Calculated properties

PBEsol+SOC gives TaWMoP3 [R3] a DOS within ~0.2 eV of EF of 0.492 states/eV per atom. PET-OMAD-S (machine-learned potential) predicts that tetragonal B1 N2 Na2 Rb1 [I4/mmm] (remark: without LO-TO splitting) has a top zone-centre optical mode of 1630 cm⁻¹. HSE06 hybrid DFT predicts that ZrNbAs [I4/mmm] (+1.6% biaxial strain in the (001) plane, other dimensions held) has a calculated bandgap of 0.00 eV. SevenNet-l3i5 (machine-learned potential) gives trigonal Ir1 K1 S2 [P-3m1] a lowest zone-centre optic mode frequency (negative when imaginary) of 82.27 cm⁻¹. HISS predicts that Ti3RePd2 [P4/mmm] (on the lattice of Ti3ReNi2) (remark: without LO-TO splitting) has a top zone-centre optical mode of 350 cm⁻¹. r²SCAN+SOC gives rhombohedral K1 Nd1 Se2 [R-3m] a magnetic moment per atom of 0.75 μB per atom. GGA-PBEsol gives Sr6SnO8 [Fm-3m] a V/N of 17.0 A^3/atom. BEEF-vdW gives tetragonal Ag1 Sb1 Sn1 [I4mm] (remark: doubtful) a ⟨vF⟩ of 8.055 10⁵ m/s. MACE-MPA-0 (machine-learned potential) gives orthorhombic Ga1 Mg1 Ru1 [Pmmm] a lowest zone-centre optic mode frequency (negative when imaginary) of 139.9 cm⁻¹. PET-OMAD-S (machine-learned potential) gives tetragonal Ag1 Rh2 Y3 [P4/mmm] (-0.75% isotropic strain within the (001) plane) a lowest zone-centre optic mode frequency (negative when imaginary) of 61.88 cm⁻¹. optB88-vdW gives monoclinic Po1 Se4 Te1 [P2/m] (applied [100]–[010] shear of +5.4%) a strain energy of 6.462 meV/atom and a shear stress of 1.312 GPa. B1WC gives rhombohedral B2 Cd1 Ge1 O6 [R-3] a calculated bandgap of 5.13 eV. SCAN predicts that Hf2PtTe6 [P-3m1] has a DOS within ~0.2 eV of EF of 0.213 states/eV per atom. HSE06 hybrid DFT predicts that cubic Mg1 Ru4 Zr1 [F-43m] has an incompressibility of 219 GPa. PET-OMat-S (machine-learned potential) predicts that tetragonal Al1 Ta8 [I4/mmm] (remark: without LO-TO splitting) has a top zone-centre optical mode of 300 cm⁻¹. PET-MAD-S 1.6 (machine-learned potential) gives trigonal Br6 Li1 Rb1 Te1 [P312] a C44 of 5.54 GPa, a polycrystalline Poisson's ratio ν (Hill average) of 0.303, a longitudinal sound speed in the polycrystalline material of 2.296 km s⁻¹, a vt (polycrystal) of 1.222 km s⁻¹ and a θD from elastic constants of 122.0 K.